Calculated properties

crystal & case & method & remark & defect formation energy at the lowest-energy site, q = +1 [eV] & minimum formation energy across sites in the -1 charge state, excluding non-hydride configurations at -1 [eV] \\
\hline
interstitial H in amorphous In2O3 (in cells of 150 atoms) & mean over samples, Fermi level at the conduction band minimum, against ½H2 & DD-PBE0 & a learned potential made the glass; not checked against measurements & -1.47 & 1.05 \\